The reaction [C3H4F3S]* + HfCl4 → Cl* + [C3H4F3S]HfCl3 at a full inhibitor layer of CF3C2H4SH (bound by CF3C2H4SH + OH* → C3H4SF3* + H2O; 3.3 per nm²), less one molecule per cell, on a-HfO₂ (6.7 OH/nm²) (1.19 nm² cell, gas at 10 Pa) was studied in transition-state theory on ωB97M-V//r²SCAN+rVV10 (remark: not checked against measurements; from a constrained structure, not a true saddle; in the adsorbed product the ligand only bridges to the surface; one patch of a glass that a learned potential made; the constraint may raise the top; the products lie above the transition state; with estimated vibrations), where its log₁₀ of the net reaction rate per surface site (s⁻¹) at 150 °C, side reactions ignored equals -8.8, its log₁₀ of the net reaction rate per surface site (s⁻¹) at 250 °C, side reactions ignored equals -3.6 and its log₁₀ of the net reaction rate per surface site (s⁻¹) at 350 °C, side reactions ignored equals -0.8.

Within transition-state theory on HSE06-D3(BJ)//r²SCAN+rVV10, the reaction O-[C3H9Si]* + MoCl5 → O-MoCl4* + [C3H9Si]Cl at a full inhibitor layer of (dimethylamino)trimethylsilane (bound by SiMe3(NMe2) + H* → SiC3H9* + C2H7N; 3.4 per nm²) on silicon (100)-(2×1) surface in which every dimer carries one OH group and one hydrogen atom (OH always on the same side of the row) (1.18 nm² cell, gas at 10 Pa) (remark: not checked against measurements; an electron may have moved between the precursor and the surface; from a constrained structure, not a true saddle; its electronic state is in doubt; the final products' energy is unknown; with estimated vibrations) is found to have a log₁₀ of the net reaction rate per surface site (s⁻¹) at 250 °C, side reactions ignored of -38.6, a log₁₀ of the net reaction rate per surface site (s⁻¹) at 400 °C, side reactions ignored of -30.1 and a log₁₀ of the net reaction rate per surface site (s⁻¹) at 550 °C, side reactions ignored of -24.6.

Within transition-state theory on rev-vdW-DF2//r²SCAN+rVV10, the reaction Ru(tmm)(CO)3 → C7H5O3Ru* + H* (by C-H scission; Ru(tmm)(CO)3 = tricarbonyl(trimethylenemethane)ruthenium) at a full inhibitor layer of butylsilane (bound by SiH3(nBu) → SiC4H10* + H2; 6.3 per nm²), less one molecule per cell, on bare ruthenium(0001) (1.57 nm² cell, gas at 10 Pa) (remark: not checked against measurements; from a constrained structure, not a true saddle; the final products' energy is unknown; the inhibitors move aside, over an unknown barrier; the reference layer relaxed to a lower form; with estimated vibrations) is found to have a log₁₀ of the net reaction rate per surface site (s⁻¹) at 150 °C, side reactions ignored of -55.9, a log₁₀ of the net reaction rate per surface site (s⁻¹) at 250 °C, side reactions ignored of -45.5 and a log₁₀ of the net reaction rate per surface site (s⁻¹) at 350 °C, side reactions ignored of -38.3.

The reaction Si2Cl6 → Si(SiCl3)Cl2* + Cl* at a full inhibitor layer of butanethiol (bound by BuSH → C4H9S* + ½ H2; 6.1 per nm²), less one molecule per cell, on bare tungsten(110) (1.48 nm² cell, gas at 10 Pa) was studied in transition-state theory on rev-vdW-DF2//r²SCAN+rVV10 (remark: not checked against measurements; from a constrained structure, not a true saddle; other bonds change too; the product can fall back, so it assumes a further step that takes 1 s; the reference layer relaxed to a lower form; the top may be a constrained point on the way into the layer; with estimated vibrations), where its log₁₀ of the net reaction rate per surface site (s⁻¹) at 250 °C, side reactions ignored equals -12.8, its log₁₀ of the net reaction rate per surface site (s⁻¹) at 400 °C, side reactions ignored equals -13.1 and its log₁₀ of the net reaction rate per surface site (s⁻¹) at 550 °C, side reactions ignored equals -13.3.

The reaction [C6H6N]* + MoCl5 → Cl* + [C6H6N]MoCl4* at a full inhibitor layer of aniline (bound by aniline → C6H6N* + ½ H2; 3.7 per nm²) on bare copper(110) (1.08 nm² cell, gas at 10 Pa) was studied in transition-state theory on rev-vdW-DF2//r²SCAN+rVV10 (remark: not checked against measurements; a lower path may exist; an unconfirmed saddle; each molecule is taken to wait as the bound ion; the adsorbed precursor is ionized, so this holds only at about one per cell; the product can fall back, so it assumes a further step that takes 1 s; with estimated vibrations), where its log₁₀ of the net reaction rate per surface site (s⁻¹) at 250 °C, side reactions ignored equals -6.0, its log₁₀ of the net reaction rate per surface site (s⁻¹) at 400 °C, side reactions ignored equals -7.9 and its log₁₀ of the net reaction rate per surface site (s⁻¹) at 550 °C, side reactions ignored equals -9.0.

Within transition-state theory on rev-vdW-DF2//r²SCAN+rVV10, the reaction Si-H* + Si3H8 → Si-SiH(SiH3)2* + H2 on Si₀.₅Ge₀.₅(100)-2×1 surface with one hydrogen atom bonded to each end of every dimer (1.22 nm² cell, gas at 10 Pa) (remark: this method missed its lab check on sticking probabilities; one random arrangement of the alloy; with estimated vibrations) is found to have a log₁₀ of the net reaction rate per surface site (s⁻¹) at 150 °C, side reactions ignored of -17.8, a log₁₀ of the net reaction rate per surface site (s⁻¹) at 250 °C, side reactions ignored of -14.3, a log₁₀ of the net reaction rate per surface site (s⁻¹) at 350 °C, side reactions ignored of -12.0 and a log₁₀ of the net reaction rate per surface site (s⁻¹) at 450 °C, side reactions ignored of -10.3.

The reaction O-H* + RuCpEt(CO)2 → O-Ru(C5H5)(CO)2* + C2H6 (RuCpEt(CO)2 = dicarbonyl(cyclopentadienyl)(ethyl)ruthenium) at a full inhibitor layer of acetic acid (bound by AcOH + OH* → C2H3O2* + H2O; 3.4 per nm²), less one molecule per cell, on a-SiO₂ (4.1 OH/nm²) (1.45 nm² cell, gas at 10 Pa) was studied in transition-state theory on ωB97M-V//r²SCAN+rVV10 (remark: not checked against measurements; one patch of a glass that a learned potential made; the slab has a lower form; with estimated vibrations), where its log₁₀ of the net reaction rate per surface site (s⁻¹) at 150 °C, side reactions ignored equals -11.2, its log₁₀ of the net reaction rate per surface site (s⁻¹) at 250 °C, side reactions ignored equals -9.3 and its log₁₀ of the net reaction rate per surface site (s⁻¹) at 350 °C, side reactions ignored equals -8.0.

Within transition-state theory on r²SCAN+rVV10, the reaction Ru(tmm)(CO)3 → RuC7H6O3* (in which the surface's O-H bond parts; Ru(tmm)(CO)3 = tricarbonyl(trimethylenemethane)ruthenium) at a full inhibitor layer of aniline (bound by aniline + OH* → C6H6N* + H2O; 3.3 per nm²) on hydroxylated hexagonal La₂O₃(0001) (10.0 OH/nm²) (1.20 nm² cell, gas at 10 Pa) (remark: not checked against measurements; includes a rearrangement of the surface; other bonds change too; the inhibitors move aside, over an unknown barrier; the slab has a lower form; the surface has many forms, and lower ones may exist; with estimated vibrations) is found to have a log₁₀ of the net reaction rate per surface site (s⁻¹) at 150 °C, side reactions ignored of -15.4, a log₁₀ of the net reaction rate per surface site (s⁻¹) at 250 °C, side reactions ignored of -12.7 and a log₁₀ of the net reaction rate per surface site (s⁻¹) at 350 °C, side reactions ignored of -11.2.

The reaction MoCl5 → MoCl4* + Cl* at a full inhibitor layer of octylphosphonic acid (bound by OctPO3H2 → PC8H18O3* + ½ H2; 5.9 per nm²), less one molecule per cell, on bare molybdenum(110) (1.54 nm² cell, gas at 10 Pa) was studied in transition-state theory on rev-vdW-DF2//r²SCAN+rVV10 (remark: not checked against measurements; a product has no bond to the surface, and might desorb; each molecule is taken to wait as the bound ion; from a constrained structure, not a true saddle; the adsorbed precursor is ionized, so this holds only at about one per cell; the reference layer relaxed to a lower form; the top may be a constrained point on the way into the layer; with estimated vibrations), where its log₁₀ of the net reaction rate per surface site (s⁻¹) at 250 °C, side reactions ignored equals -11.8, its log₁₀ of the net reaction rate per surface site (s⁻¹) at 400 °C, side reactions ignored equals -9.4 and its log₁₀ of the net reaction rate per surface site (s⁻¹) at 550 °C, side reactions ignored equals -7.8.

Within transition-state theory on r²SCAN+rVV10, the reaction [C8H17O3P]H* + Hf(NMe2)4 → [C8H17O3P]Hf(NMe2)3* + HNMe2 (Hf(NMe2)4 = tetrakis(dimethylamido)hafnium) at a full inhibitor layer of octylphosphonic acid (bound by OctPO3H2 + NH2* → PC8H18O3* + NH3; 4.3 per nm²), less one molecule per cell, on a-Si₃N₄ slab terminated by NH₂ (4.3 nm⁻²) and NH (4.3 nm⁻²) (1.16 nm² cell, gas at 10 Pa) (remark: not checked against measurements; from a constrained structure, not a true saddle; its edge-sharing tetrahedra may be unusually reactive; one patch of a glass that a learned potential made; the reference layer relaxed to a lower form; the slab has a lower form; with estimated vibrations) is found to have a log₁₀ of the net reaction rate per surface site (s⁻¹) at 150 °C, side reactions ignored of -11.9, a log₁₀ of the net reaction rate per surface site (s⁻¹) at 250 °C, side reactions ignored of -10.9 and a log₁₀ of the net reaction rate per surface site (s⁻¹) at 350 °C, side reactions ignored of -10.2.

The reaction [C2H3O2]* + HfCl4 → Cl* + [C2H3O2]HfCl3* at a full inhibitor layer of acetic acid (bound by AcOH + OH* → C2H3O2* + H2O; 5.6 per nm²) on Cu native-oxide surrogate, Cu₂O(100) with 5.6 bridging OH per square nanometer (1.43 nm² cell, gas at 10 Pa) was studied in transition-state theory on r²SCAN+rVV10 (remark: not checked against measurements; from a constrained structure, not a true saddle; in the adsorbed product the ligand only bridges to the surface; the product can fall back, so it assumes a further step that takes 1 s; the top lies beyond the product, and no barrier on the way was located; with estimated vibrations), where its log₁₀ of the net reaction rate per surface site (s⁻¹) at 150 °C, side reactions ignored equals -4.7.

Within transition-state theory on HSE06-D3(BJ)//r²SCAN+rVV10, the reaction O-[C5H13O2Si]* + MoCl5 → O-MoCl4* + [C5H13O2Si]Cl* at a full inhibitor layer of trimethoxy(propyl)silane (bound by Si(nPr)(OMe)3 + H* → SiC5H13O2* + CH4O; 2.3 per nm²), less one molecule per cell, on hydroxylated ZrO₂(1̄11) in the monoclinic phase, with 4.5 bridging OH/nm² (1.33 nm² cell, gas at 10 Pa) (remark: not checked against measurements; an unconfirmed saddle; other bonds change too; the product can fall back, so it assumes a further step that takes 1 s; with estimated vibrations) is found to have a log₁₀ of the net reaction rate per surface site (s⁻¹) at 250 °C, side reactions ignored of 4.0, a log₁₀ of the net reaction rate per surface site (s⁻¹) at 400 °C, side reactions ignored of 4.1 and a log₁₀ of the net reaction rate per surface site (s⁻¹) at 550 °C, side reactions ignored of 3.7.